| Formula | Case | Method | Remark | Surface excess energy per unit area relative to the parent crystal, averaged over both sides [J m-2] | Energy above the bulk monoclinic (P21/c) polymorph [meV per cation] | Absolute difference in E_vac between the top and bottom surfaces [eV] |
|---|---|---|---|---|---|---|
| slab model of the orthorhombic Pbcn ZrO2 (100) surface (free-standing, 6 cation layers) | indexed on a 5.0 × 5.6 × 5.2 Å cell, in-plane lattice relaxed, with areas as cut, bare | HSE06 on r²SCAN+rVV10 geometries | not checked against measurements; the Pbcn crystal isn't quite a minimum; the film left that phase as it relaxed, and what it became depends on the search | 1.165 | 464.7 | 0.00 |